We ran rev-vdW-DF2 on zinc aluminum selenide (R-3m, rhombohedral) (biaxial ε∥ = +2%, (0001) plane) and found that its mean electron effective mass is 0.14 m_e.

We ran AK13 on Li12As2BiP (Imm2, orthorhombic) (-2.4% [010] uniaxial strain) and found that its mean electron effective mass is 0.37 m_e.

When C2H7NS (Cc, monoclinic) is calculated with rVV10, the mean electron effective mass is 1.07 m_e.

We ran HSE06 hybrid DFT on ThNa2Sb2 (P-3m1, trigonal) and found that its mean electron effective mass is 0.55 m_e.